Crystal & Case & Method & Remark & Biaxial strain of the α-In2Se3-type Ga2Te3 layer [%] & Magnitude of the dipole-induced potential step across an isolated α-In$_{2}$Se$_{3}$-type Ga$_{2}$Te$_{3}$ layer on this lattice [V] & PtS$_{2}$ layer strain (biaxial) [%] \\
\hline
single-layer PtS$_{2}$ stacked on polar single-layer Ga$_{2}$Te$_{3}$ with the α-In$_{2}$Se$_{3}$ structure & 2×2 on √3×√3 cells, rotated by 30°, the polar layer strained to fit & r2SCAN+rVV10 & not checked against measurements & -0.49 & 0.89 & 0.00 \\